Computed values

Within rev-vdW-DF2//r2SCAN+rVV10, the reaction Hf(MeCp)2Me2 → C14H19Hf* + H* (by C-H scission; Hf(MeCp)2Me2 = dimethylbis(methylcyclopentadienyl)hafnium) at a full inhibitor layer of butanethiol (bound by BuSH → C4H9S* + ½ H2; 6.1 per nm²), less one molecule per cell, on bare (111) face of copper (1.48 nm² cell) (remark: not checked against measurements; a product has no bond to the surface, and might desorb) is found to have an E(adsorbed products) − E(separated reactants) of 1.15 eV. The reaction Hf(NMe2)4 → C8H23HfN4* + H* (by C-H scission; Hf(NMe2)4 = tetrakis(dimethylamido)hafnium) at a full inhibitor layer of aniline (bound by aniline → C6H6N* + H*; 3.6 per nm²), less one molecule per cell, on bare CoSi2(111) with the surface stacking sequence Si/Co/Si (1.10 nm² cell, gas at 10 Pa) was studied in transition-state theory on r2SCAN+rVV10 (remark: not checked against measurements; an unconfirmed saddle; with estimated vibrations), where its log10 of the first-order pre-exponential factor for reaction of the adsorbed species in s⁻¹ at 250 °C equals 6.5 and its log10 of the first-order rate constant for reaction of the adsorbed species, in s⁻¹, at 250 °C equals -0.8. Within r2SCAN+rVV10, the reaction Ru(acac)(CO)2* + H2 → RuH(CO)2* + Hacac on methylated amorphous SiO2 (a model of SiOCH), with 2.8 Si-CH3 and 1.4 OH per nm², carrying the product of O-H* + Ru(acac)2(CO)2 → O-Ru(acac)(CO)2* + Hacac (1.45 nm² cell) (remark: one patch of a glass that a learned potential made; the slab may have a lower form) is found to have a QTAIM charge of the reacting Ru atom at the transition state of 1.25 e. H2 adsorbed on β-Si3N4(0001) with 6.0 OH and 6.0 NH per nm², carrying the product of O-H* + RuCp2 → O-Ru(C5H5)* + CpH (1.50 nm² cell) was studied in ωB97M-V//r2SCAN+rVV10 (remark: not checked against measurements; the slab has a lower form), where its energy of molecular adsorption, with negative values meaning bound equals -0.57 eV.